| formula | space group | method | bulk modulus [GPa] |
|---|---|---|---|
| Y2Ir3Al | R-3m | r2SCAN | 172 |
| Ca4MgAl2Si3O14 | P1 | r²SCAN+rVV10 | 103 |
| vanadium telluride VTe4 | P4/mcc | r²SCAN+rVV10 | 36 |
| HfNb3Al2C2 | P3m1 | r2SCAN | 175 |